Computed values

| Crystal | Case | Functional | Remark | Bader charge of the attacked As [e] | Bader charge of the leaving As [e] |
|---|---|---|---|---|---|
| amorphous As2Se3 | reaction As-As + HCl → As-Cl + H-As of one molecule with one As-As bond, at one 2.5 Å bond picked as typical, with the attacked As bonded to 2 Se and 1 As, and the leaving As to 2 Se and 1 As at angles of 89° and 101° to the bond, before the molecule comes | r2SCAN+rVV10 | a learned potential made the glass | 0.32 | 0.38 |